Calculated properties

Task: estimate the DFT (PBEsol) result for cubic niobium mononitride (in the ZrN lattice).
Answer: ⟨d<sub>NN</sub>⟩ 2.277 angstrom and mean distance between the niobium site and the 6 closest atoms 2.277 angstrom

Q: What does DFT (PBE) give for tungsten dinitride (Fd-3m, no. 227) (+4.5% uniaxial deformation along [001], cell otherwise fixed)?
A: The ⟨d<sub>NN</sub>⟩ is 1.885 angstrom, the d<sub>min</sub>(W–first shell) is 1.885 angstrom and the largest W–ligand distance in the first coordination shell is 1.885 angstrom.

Q: What does DFT (PBE) give for lanthanum antimonide (Fm-3m, no. 225) (in the ErSb lattice)?
A: The ⟨d<sub>NN</sub>⟩ is 3.122 angstrom and the mean distance between the lanthanum site and the 6 closest atoms is 3.122 angstrom.

Task: estimate the DFT-LDA result for a sheet of MgPb2O3.
Answer: ⟨d<sub>NN</sub>⟩ 2.073 angstrom, thickness between the outermost atoms 2.566 angstrom, a-axis length 5.579 angstrom, b lattice parameter 16.52 angstrom and mean distance between the lead site and the 4 closest atoms 2.301 angstrom

Task: estimate the DFT (PBEsol) result for CCaNSb (R3m, no. 160) (in the CaCNAs lattice).
Answer: ⟨d<sub>NN</sub>⟩ 1.711 angstrom and avg. 1NN shell distance (Sb site) 1.949 angstrom

Task: estimate the DFT (PBE) result for zirconium titanium oxide (ZrTi<sub>2</sub>O) (Cmmm, no. 65) (shear strain of +5.4% between the [001] and [100] directions).
Answer: ⟨d<sub>NN</sub>⟩ 2.230 angstrom, d<sub>min</sub>(Ti–first shell) 2.072 angstrom and largest Ti–ligand distance in the first coordination shell 2.111 angstrom

Q: What does DFT (PBEsol) give for ordered Sn<sub>0.2</sub>Ge<sub>0.2</sub>Si<sub>0.6</sub> (R3m, no. 160) (ε<sub>biax</sub> = +2% in the (0001) plane, all other strains zero)?
A: The ⟨d<sub>NN</sub>⟩ is 2.435 angstrom, the d<sub>min</sub>(Sn–first shell) is 2.555 angstrom and the largest Sn–ligand distance in the first coordination shell is 2.661 angstrom.

Task: estimate the DFT (PBE) result for ordered Ge<sub>0.625</sub>Si<sub>0.375</sub> (P3m1, no. 156) (ε<sub>biax</sub> = +1.5% in the (0001) plane, all other strains zero).
Answer: ⟨d<sub>NN</sub>⟩ 2.441 angstrom, d<sub>min</sub>(Si–first shell) 2.424 angstrom and largest Si–ligand distance in the first coordination shell 2.462 angstrom

Q: What does DFT (PBEsol) give for Nb3HfO8 (C222) (on the lattice of Nb3VO8)?
A: The ⟨d<sub>NN</sub>⟩ is 1.968 angstrom and the mean distance between the hafnium site and the 6 closest atoms is 2.037 angstrom.

Task: estimate the DFT (PBEsol) result for zirconium(IV) nitride (I-43d, no. 220).
Answer: ⟨d<sub>NN</sub>⟩ 2.058 angstrom, a-axis length 7.562 angstrom and mean distance between the zirconium site and the 4 closest atoms 2.058 angstrom

Task: estimate the DFT (PBEsol) result for nickel disilicide (Fm-3m, no. 225) (+3.6% uniaxial deformation along [001], cell otherwise fixed).
Answer: ⟨d<sub>NN</sub>⟩ 2.362 angstrom, d<sub>min</sub>(Si–first shell) 2.362 angstrom and largest Si–ligand distance in the first coordination shell 2.362 angstrom

Task: estimate the DFT (PBE) result for VRuSi (P-62m) (on the lattice of MoRuSi).
Answer: ⟨d<sub>NN</sub>⟩ 2.471 angstrom and mean distance between the vanadium site and the 15 closest atoms 2.907 angstrom

Q: What does rev-vdW-DF2 give for Br<sub>2</sub>Cr<sub>2</sub>IP (Pmm2, no. 25) (shear strain of +3% between the [100] and [001] directions)?
A: The ⟨d<sub>NN</sub>⟩ is 2.488 angstrom, the d<sub>min</sub>(P–first shell) is 2.332 angstrom and the largest P–ligand distance in the first coordination shell is 2.338 angstrom.

Q: What does r2SCAN meta-GGA give for a sheet of WSeTe (-2.4% biaxial strain in its plane)?
A: The ⟨d<sub>NN</sub>⟩ is 2.582 angstrom, the thickness between the outermost atoms is 3.813 angstrom, the d<sub>min</sub>(W–first shell) is 2.517 angstrom and the largest W–ligand distance in the first coordination shell is 2.714 angstrom.

Task: estimate the DFT (PBEsol) result for AgCuPdAl (F-43m) (on the lattice of AgCuPdSn).
Answer: ⟨d<sub>NN</sub>⟩ 2.744 angstrom and mean distance between the aluminum site and the 8 closest atoms 2.744 angstrom

Q: What does DFT (PBE) give for La3ScO6 (P3m1) (on the lattice of La3YO6)?
A: The ⟨d<sub>NN</sub>⟩ is 2.329 angstrom and the mean distance between the scandium site and the 4 closest atoms is 2.195 angstrom.

Task: estimate the DFT (PBEsol) result for BaBrNNa<sub>2</sub> (P4/mmm, no. 123) (ε<sub>biax</sub> = +3% in the (110) plane, all other strains zero).
Answer: ⟨d<sub>NN</sub>⟩ 2.689 angstrom, d<sub>min</sub>(Ba–first shell) 2.775 angstrom and largest Ba–ligand distance in the first coordination shell 2.775 angstrom

Q: What does DFT-LDA give for zirconium monosilicide (Cmmm, no. 65) (in the TiSi lattice)?
A: The ⟨d<sub>NN</sub>⟩ is 2.604 angstrom and the mean distance between the zirconium site and the 12 closest atoms is 2.698 angstrom.

Q: What does DFT (PBEsol) give for yttrium indium nitride (YIn<sub>5</sub>N<sub>6</sub>) (P2/m, no. 10) (in the YSc<sub>5</sub>N<sub>6</sub> lattice)?
A: The ⟨d<sub>NN</sub>⟩ is 2.246 angstrom and the mean distance between the indium site and the 6 closest atoms is 2.262 angstrom.

Q: What does DFT (PBEsol) give for Ge4SSe3 (Imma) (remark: doubtful)?
A: The ⟨d<sub>NN</sub>⟩ is 2.710 angstrom.

Q: What does DFT (PBEsol) give for CrO<sub>4</sub>Se (C2/c, no. 15) (in the PdSeO<sub>4</sub> lattice)?
A: The ⟨d<sub>NN</sub>⟩ is 1.729 angstrom and the mean distance between the chromium site and the 4 closest atoms is 1.969 angstrom.

Q: What does PBE+D3(BJ) give for α-titanium nitride bromide (Pmmn, no. 59) (-4.5% uniaxial deformation along [001], cell otherwise fixed)?
A: The ⟨d<sub>NN</sub>⟩ is 2.192 angstrom, the d<sub>min</sub>(N–first shell) is 1.997 angstrom and the largest N–ligand distance in the first coordination shell is 2.005 angstrom.

Task: estimate the r2SCAN meta-GGA result for an isolated sheet of BaSb<sub>2</sub>Te<sub>4</sub>.
Answer: ⟨d<sub>NN</sub>⟩ 3.147 angstrom, thickness between the outermost atoms 11.68 angstrom, a-axis length 4.457 angstrom and mean distance between the antimony site and the 6 closest atoms 3.132 angstrom

Q: What does PBE+D3(BJ) give for I<sub>2</sub>SSb<sub>2</sub>Se (P2<sub>1</sub>/m, no. 11) (-2.4% uniaxial deformation along [001], cell otherwise fixed)?
A: The ⟨d<sub>NN</sub>⟩ is 2.761 angstrom, the d<sub>min</sub>(S–first shell) is 2.512 angstrom and the largest S–ligand distance in the first coordination shell is 2.680 angstrom.